{"compound": "TiNb4S4", "space_group": "C2/m", "system": "(100) facet, slab: large", "method": "RPBE", "ΔE_H (RPBE) [eV]": 0.00}